First-principles data

Q: What does GW (G0W0@PBEsol) give for ZrHfO<sub>4</sub> (space group #7) ((001)-plane biaxial strain: -2.4%)?
A: The theoretical VBM–CBM gap is 5.73 eV.

Q: What does HSE06@PBE give for CdBeNCl (space group #156) (P = 10 GPa)?
A: The theoretical VBM–CBM gap is 1.63 eV.

Task: estimate the r2SCAN+D3(BJ) result for AlGaIn2SbAs3 (space group Cm).
Answer: theoretical VBM–CBM gap 0.00 eV

In the lab, unstrained GaAs (phase not stated) shows a band gap of 1.42 eV (crystalline material).
Task: estimate the PBE+D3(BJ) result for GaAs (space group #225) (at the lattice parameters of InAs).
Answer: theoretical VBM–CBM gap 0.00 eV

Task: estimate the PBEsol result for AlInSc<sub>3</sub>N<sub>5</sub> (space group #8) ((100)-plane biaxial strain: +2.4%).
Answer: theoretical VBM–CBM gap 0.82 eV

Task: estimate the HSE03 result for an isolated sheet of MoWSe<sub>4</sub>.
Answer: theoretical VBM–CBM gap 1.80 eV

Task: estimate the PBE result for ZrPb<sub>2</sub>GeN<sub>4</sub> (space group #8) (under biaxial strain of -3% in the (100) plane, other dimensions fixed).
Answer: theoretical VBM–CBM gap 1.53 eV

Task: estimate the HSE06@PBE result for In4Te5S (space group Cm).
Answer: theoretical VBM–CBM gap 1.26 eV

Q: What does PBE give for Sr<sub>2</sub>Rb<sub>2</sub>Cl<sub>3</sub>I<sub>3</sub> (space group #47)?
A: The theoretical VBM–CBM gap is 3.56 eV.

In the lab, unstrained TiSi (Pnma) shows a band gap of 0 eV (metallic, no gap).
Q: What does PBE give for TiSi (space group #65) (under biaxial strain of -4.5% in the (001) plane, other dimensions fixed)?
A: The theoretical VBM–CBM gap is 0.00 eV.

Q: What does MS2 give for Nb<sub>2</sub>ZrHfO<sub>8</sub> (space group #115) ((001)-plane biaxial strain: +2%)?
A: The theoretical VBM–CBM gap is 0.00 eV.

Q: What does LDA give for GaIn<sub>2</sub>As<sub>3</sub> (space group #36)?
A: The theoretical VBM–CBM gap is 0.00 eV.